Calculated properties

Calculations on the CN* adlayer on TiSi(210) (Si termination, b < c < a) (0.97 nm² of surface per periodic cell) with optB88-vdW//rev-vdW-DF2 (remark: not checked against measurements; at best metastable in rev-vdW-DF2; a forced packing, past saturation) yield a mean formation energy per adsorbate at 13.3 per nm², referenced to CH4(g), NH3(g) and H2(g) of 3.20 eV.

Calculations on a 3-layer stack of MoSe2 in AbA BcB AbA stacking (sites lettered from the bottom, anions in capitals) with rev-vdW-DF2 (remark: not checked against measurements) yield a distance between neighboring atomic planes at the interface of layers 1 and 2 from the bottom of 3.157 angstrom and a distance between neighboring atomic planes at the interface of layers 2 and 3 from the bottom of 3.157 angstrom.

Calculations on the gas-phase dissociative ionization e⁻ + MoCp2Cl → MoCpCl + Cp⁺ + 2 e⁻ with B2GP-PLYP-D3(BJ)//ωB97X-D3(BJ) (remark: not checked against measurements) yield a thermochemical threshold Eth(0 K) of 12.03 eV.

With RPBE on rev-vdW-DF2 geometries, we obtain for one In atom on defect-free freestanding single-layer 1H-TaS2 (remark: the same calculation in r2SCAN+rVV10 missed its lab check) an E_sheet + E_free atom − E_sheet+atom at the most stable site of 2.58 eV and an energy at the penetration transition state, referenced to the free atom of 2.97 eV.

With ωB97M-V/SMD//B3LYP-D4 with 12 explicit outer waters and a learned potential's vibrations, we obtain for the aqueous conversion of [WO2(C3H3O4)2(H2O)] (octahedral, singlet, ligand bound by 3 carboxyl O, protonated at carboxyl O ×2) to [WO2(C3H3O4)2] (octahedral, singlet, ligand bound by 4 carboxyl O, protonated at carboxyl O ×2) (balanced by liquid water; ligand, in any protonation state: malonate) (remark: not checked against measurements; unsure by about 10 kJ/mol; a species often fell apart among outer waters) a standard Gibbs free energy change at 25 °C of 10.0 kJ mol⁻¹.

Calculations on an N atom (in C2H6N; bonded to 2 C, and to 2 W of the surface; one of 2 alike) of reacted Sn(NMe2)4 (split into C4H12N2Sn (on W) and 2 × C2H6N (on W)) on W(110) (clean surface) (0.88 nm⁻² coverage) with r2SCAN on r2SCAN+rVV10 geometries (remark: other products may be lower) yield an initial-state Bader charge of N (no core hole) of -1.23 e, a Bader charge of N with the core hole (hole charge included) of -1.20 e and an increase in the adsorbate's Bader electron population with the core hole (an overestimate of the charge transfer) of 0.62.

Calculations on a surface Ru atom (bonded to 9 Ru, and to O of the adsorbate; 1.2 Å below the adsorbate-free surface's top heavy atom) beside reacted SOCl2 (split into OS (on Ru) and 2 × Cl (on Ru)) on O-precovered Ru(0001) (0.25 ML, hcp sites, 2×2) (0.99 nm⁻² coverage) with r2SCAN ΔSCF on r2SCAN+rVV10 geometries (remark: other products may be lower) yield a binding energy of the Ru 3d5/2 photoemission line (zero at the Fermi level, calibrated using one measured line) of 279.77 eV, a Ru 3d5/2 binding energy shift relative to the substrate peak of -0.23 eV, an initial-state component of the Ru 3d5/2 binding energy shift with respect to the substrate line of -0.17 eV and a core-hole screening contribution to the Ru 3d5/2 BE shift relative to the substrate signal of -0.06 eV.

Calculations on the initial uptake of MoF6 with no inhibitor on bare Mo(110) versus amorphous Si3N4 with 4.3 F and 4.3 NH per nm² (precursor at 10 Pa) with transition-state theory on optB88-vdW//r2SCAN+rVV10 (no better than guessing on published processes) (remark: r2SCAN+rVV10 missed its lab check on sticking probabilities; first steps on ideal surfaces, not a film's selectivity; one patch of a glass that a learned potential made; the limits are for a further step that takes 1 s or no time; the slab has a lower form; this approach missed its lab check on selectivity; uptake on Mo(110) may be too high) yield a lower limit of log10 of the uptake rate on Mo(110) over that on fluorinated Si3N4 (250 °C) of 0.0, a lower limit of log10 of the uptake rate on Mo(110) over that on fluorinated Si3N4 (400 °C) of 0.0, a lower limit of log10 of the uptake rate on Mo(110) over that on fluorinated Si3N4 (550 °C) of 0.0, a upper limit of log10 of the uptake rate on Mo(110) over that on fluorinated Si3N4 (250 °C) of 6.5, a upper limit of log10 of the uptake rate on Mo(110) over that on fluorinated Si3N4 (400 °C) of 7.9 and a upper limit of log10 of the uptake rate on Mo(110) over that on fluorinated Si3N4 (550 °C) of 7.2.

With HSE06, we obtain for a Ga substitutional on Ti in rutile TiO2 (remark: a further charge may be stable; not checked against measurements) a maximum stable charge state, q_max of 1 e and a minimum stable charge state of -1 e.

With r2SCAN on r2SCAN+rVV10 geometries, we obtain for a Ta atom (bonded to 5 Cl, and to O of the surface) of intact adsorbed TaCl5 on dried amorphous SiO2 surface with strained, exposed Si and a free OH density of 1.4 nm⁻² (0.69 nm⁻² coverage) (remark: one small patch, and a learned potential made the glass; the surface is metastable, as it has a lower form; at best metastable, as a reacted form is lower; a bond of the surface opens) an initial-state Bader charge of Ta (no core hole) of 2.63 e, a Bader charge of Ta with the core hole (hole charge included) of 2.36 e and an increase in the adsorbate's Bader electron population with the core hole (an overestimate of the charge transfer) of 0.24.

Calculations on the Se–Ag pair (neutral atoms, isolated) (lowest-energy state found, classical scattering from the repulsive branch, Ag incident on Se at rest, as a function of laboratory energy) with scalar-relativistic r2SCAN (remark: not checked against measurements) yield a Sn at 237 eV of 520 eV Å², a Sn at 710 eV of 1020 eV Å², a Sn at 2366 eV of 1890 eV Å² and a Sn at 7098 eV of 2970 eV Å².

With r2SCAN+rVV10, we obtain for a C atom (in C5H9N2, which has no bond to the surface; bonded to 3 H and N; one of 2 alike) of reacted 1,3-dimethylimidazol-2-ylidene (turned into C5H9N2 (with H from the slab, with no bond to the surface)) on (0001) surface of 4H-SiC with every top-layer Si atom terminated by a single OH (1.02 nm⁻² coverage) (remark: an idealized termination; other products may be lower) a r(C-H) of 1.09 angstrom, a r(C-N) of 1.45 angstrom and a height z (z = 0 at the top heavy atom of the adsorbate-free surface) of 2.6 angstrom.

With scalar-relativistic LDA, we obtain for an isolated pair of neutral P and Xe atoms (lowest electronic state found, relative to the separate atoms) (remark: not checked against measurements) an E_int at R = 3.25 Å of -0.045 eV, an E_int at R = 3.5 Å of -0.077 eV and an E_int at R = 3.75 Å of -0.074 eV.

Calculations on a Ga atom (bonded to 4 O; 2.72 Å from the defect) at an O vacancy holding two H (charge 0; as two H on metals; the missing O was bonded to 1 In and 3 Zn; nearest metals Zn at 1.9 Å, Zn at 2.1 Å, Zn at 2.3 Å, In at 2.6 Å and Zn at 3.1 Å) in In-Ga-Zn oxide (amorphous, 1:1:4 metal atomic ratio) with HSE06 on r2SCAN geometries (remark: such values missed their lab check; a learned potential made the glass) yield a ⁷¹Ga quadrupole coupling constant (C_Q) of 13.8 MHz.

With r2SCAN ΔSCF on r2SCAN+rVV10 geometries, we obtain for an N atom (bonded to 2 C and Zr) of intact adsorbed Zr(NEtMe)4 on bare α-Al2O3(0001) (coverage 0.73 per nm²) (remark: not checked against measurements) a N 1s photoemission binding-energy shift ΔEb from the N site bonded to 2 C and Zr in an isolated TEMAZr molecule of 0.05 eV, an initial-state part of the N 1s shift (relative to N bonded to 2 C and Zr in gaseous Zr(NEtMe)4) of 0.90 eV and a final-state (screening) part of the N 1s shift (relative to N bonded to 2 C and Zr in gaseous Zr(NEtMe)4) of -0.85 eV.

With HSE06 on r2SCAN geometries, we obtain for a Ga atom (bonded to 4 O; 3.15 Å from the defect) at interstitial H (charge -1; as H on metal; nearest metals Ga at 1.6 Å, In at 2.9 Å, Zn at 2.9 Å, In at 3.1 Å and Zn at 3.1 Å) in InGaZnO4 in a low-density amorphous state at 4.75 g/cm³ (remark: such values missed their lab check; a learned potential made the glass; the structure isn't a minimum in HSE06; usually not the lowest form at this charge; includes a lasting rearrangement of the glass) a ⁷¹Ga quadrupole coupling constant (C_Q) of -20.9 MHz.